Within HSE06 hybrid DFT, Ag2CuSbS4 in I-42m (remark: doubtful: it includes the strain energy of another functional's geometry) is found to have a formation energy of -0.20 eV per atom. Within DFT (PBEsol), CsScZnF6 in P312 is found to have a formation energy of -3.19 eV per atom. Within DFT-LDA, Au7Ag2 in P-31m (remark: doubtful: it includes the strain energy of another functional's geometry) is found to have a formation energy of 0.00 eV per atom. LaIrSi2 in Cmcm was studied in TM (remark: doubtful: it includes the strain energy of another functional's geometry), where its formation energy equals -0.99 eV per atom. Ni2CuGa in P4/mmm was studied in r2SCAN meta-GGA, where its formation energy equals -0.26 eV per atom. Within RPA@r2SCAN, TeSe in P63mc (remark: doubtful: it includes the strain energy of another functional's geometry) is found to have a formation energy of 0.48 eV per atom. ScIr2Cd in Fm-3m was studied in PET-OMat-S (machine-learned potential), where its formation energy equals -0.37 eV per atom. Within HSE06 hybrid DFT, In8C4S2TeSe in Imm2 (remark: doubtful: it includes the strain energy of another functional's geometry) is found to have a formation energy of 0.49 eV per atom. Within r2SCAN meta-GGA, LiTaOsSn in F-43m is found to have a formation energy of -0.33 eV per atom. Within HSE06 hybrid DFT, Pt2Fe5Pd3 in P2/m is found to have a formation energy of -0.45 eV per atom. Within rev-vdW-DF2, VMoS2Te2 in R3m is found to have a formation energy of -0.62 eV per atom. Within DFT (PBEsol), CaIn3 in Pm-3m is found to have a formation energy of -0.36 eV per atom. Fe3PtNi2 in P3m1 was studied in r2SCAN meta-GGA, where its formation energy equals 0.05 eV per atom. SrMg2P2 in I4/mmm was studied in DFT-LDA (remark: doubtful: it includes the strain energy of another functional's geometry), where its formation energy equals -0.88 eV per atom. Within r2SCAN meta-GGA, InAu2Sb in P4/mmm is found to have a formation energy of -0.14 eV per atom. Within DFT-LDA, BaAg2O2 in I41/amd (remark: doubtful: it includes the strain energy of another functional's geometry) is found to have a formation energy of -1.28 eV per atom. Within RPA@r2SCAN, CO2-III in Cmce is found to have a formation energy of -1.37 eV per atom. Within PET-MAD-S 1.6 (machine-learned potential), LiAg2PSe4 in I-4 is found to have a formation energy of -0.40 eV per atom. InIrF6 in R-3 was studied in mBEEF, where its formation energy equals -2.03 eV per atom. Ti4W5 in P-3m1 was studied in MS-B86bl, where its formation energy equals 0.03 eV per atom. Ti5C4O in R-3m was studied in r2SCAN meta-GGA, where its formation energy equals -1.42 eV per atom. ScCuSSe in C2/m was studied in DFT-LDA (remark: doubtful: it includes the strain energy of another functional's geometry), where its formation energy equals -1.28 eV per atom. AgCu2AsSe4 in P-42m was studied in DFT-LDA, where its formation energy equals 0.02 eV per atom. TiNbCo4Ag2 in P-4m2 was studied in TM (remark: doubtful: it includes the strain energy of another functional's geometry), where its formation energy equals 0.13 eV per atom.